Q: What does DFT (PBE) give for the (10-10) surface of Mn3Ir (P63/mmc) (4.5 Å film) (remark: doubtful)?
A: The electron work function is 4.96 eV.

Q: What does DFT (PBE) give for the MnP-type CrP (100) surface (10.6 Å slab) (remark: doubtful)?
A: The electron work function is 4.89 eV.